Computed values

compound	space group	case	theory	remark	result
adsorbed Al(CH3)3 on NiAl(110) (mixed Al/Ni termination, CH3 precoverage 5.3 nm⁻²)	-	simulation cell of 0.94 nm² in the surface plane	optB88-vdW//rev-vdW-DF2	the same calculation in rev-vdW-DF2 missed its lab check on clean surfaces	ΔE_ads (negative for stable adsorption) -1.01 eV; change in adsorption energy relative to the clean surface (positive = weaker binding) -0.08 eV
RuO4 adsorbed on hydroxylated monoclinic HfO2(-111), with 2.3 terminal OH, 2.3 bridging OH and 2.3 H2O per nm²	-	molecular adsorption, coverage 0.76 nm⁻²	RPA+rSE@PBEsol//r2SCAN+rVV10	not checked against measurements; probably bound too strongly, as single excitations are large; a bond of the surface opens	binding energy to the surface (negative if bound) -1.23 eV
gaseous BF3(thf)	-	name: trifluoro(tetrahydrofuran)boron	ωB97M-V without VV10//ωB97X-D3(BJ)	not checked against measurements	static isotropic electronic polarizability α_iso 9.81 Å^3
Ir	Fm-3m	free-standing (111) slab, 0.22 nm thick,, thickness 1 ML, temperature 300 K, current direction [10-1]	r2SCAN meta-GGA	not checked against measurements; the relaxation wasn't fully converged; magnetic here, unlike the bulk, perhaps spuriously	G_ball/W (ΔE_F = -0.2 eV) 8.77 G₀/nm; G_ball/W (ΔE_F = -0.1 eV) 8.85 G₀/nm; G_ball/W (ΔE_F = +0.1 eV) 8.99 G₀/nm; G_ball/W (ΔE_F = +0.2 eV) 8.97 G₀/nm